{"formula": "single gas-phase pair of neutral Be and F atoms", "case": "CM-frame energies, classical scattering off the repulsive wall of the lowest electronic state found", "xc": "scalar-relativistic MP2", "remark": "not checked against measurements", "momentum-transfer cross section at 100 eV [Å²]": 1.15, "momentum-transfer cross section at 300 eV [Å²]": 0.528, "momentum-transfer cross section at 1000 eV [Å²]": 0.177, "momentum-transfer cross section at 3000 eV [Å²]": 0.0559}
{"formula": "single gas-phase pair of neutral B and In atoms", "case": "CM-frame energies, classical scattering off the repulsive wall of the lowest electronic state found", "xc": "scalar-relativistic r2SCAN", "remark": "not checked against measurements", "momentum-transfer cross section at 100 eV [Å²]": 2.56, "momentum-transfer cross section at 300 eV [Å²]": 1.44, "momentum-transfer cross section at 1000 eV [Å²]": 0.672, "momentum-transfer cross section at 3000 eV [Å²]": 0.285}